DFT results

[DFT-r2SCAN] alpha-quartz silicon dioxide, F–As defect pair (FO–AsSi), charge -2, atom: Si with 3 O at 1.66 to 1.72 Å, 1 F at 1.74 Å and 1 As at 2.50 Å, 1.3 Å from the defect: ground-state Bader charge of Si = 2.82 e, change in Si Bader charge relative to the perfect crystal = -0.41 e